Σ27 (115)[1-10] symmetric tilt grain boundary in fluorite CoSi2 by PBEsol (remark: not checked against measurements; may include another fault beside the boundary; a lower structure may exist) → work of separation, W_sep 4.02 J m⁻²
the (10-12) twin boundary in WC-type MoP by RPBE (remark: not checked against measurements) → work of separation, W_sep 3.12 J m⁻²
Σ57 (227)[1-10] symmetric tilt grain boundary in CsCl-type IrAl by RPBE (remark: not checked against measurements) → work of separation, W_sep 3.15 J m⁻²
the Σ55 (756)[11-2] symmetric tilt grain boundary in bcc Mo by PBEsol (remark: not checked against measurements) → work of separation, W_sep 4.75 J m⁻²
Σ75 (7-51)[11-2] symmetric tilt grain boundary in fcc Ag by r2SCAN (remark: not checked against measurements; a lower structure may exist) → work of separation, W_sep 1.78 J m⁻²
WC-type WC (20-25) twin boundary by RPBE (remark: not checked against measurements; a lower structure may exist; the work of separation may be too high; may not be converged) → work of separation, W_sep 5.64 J m⁻²
the Σ25 (430)[001] symmetric tilt grain boundary in fluorite NiSi2 by PBEsol (remark: not checked against measurements; the work of separation may be too high; may not be converged; the cut leaves faces that lie above the crystal's plain ones; may depend on the cell's size) → work of separation, W_sep 2.09 J m⁻²
Σ39 (752)[-111] symmetric tilt grain boundary in bcc Nb by PBEsol (remark: not checked against measurements) → work of separation, W_sep 3.89 J m⁻²
hcp Ru(0001) on both sides of 3.5 B atoms per nm², bottom-to-top order, close-packed directions parallel by PBEsol (remark: the same calculation in r2SCAN missed its lab check; an idealized interface) → separation energy per unit area at the weakest plane 5.67 J m⁻²
Σ17 (334)[1-10] STGB in CsCl-type RhAl by r2SCAN (remark: not checked against measurements; a lower structure may exist) → work of separation, W_sep 3.11 J m⁻²
Σ3 [1-10] asymmetric tilt grain boundary with (55-7)/(-1-13) boundary planes in fcc Ir by RPBE (remark: not checked against measurements) → work of separation, W_sep 3.65 J m⁻²
Σ9(552)/(-1-12)[1-10] asymmetric tilt grain boundary of fcc aluminum by RPBE (remark: not checked against measurements) → work of separation, W_sep 1.29 J m⁻²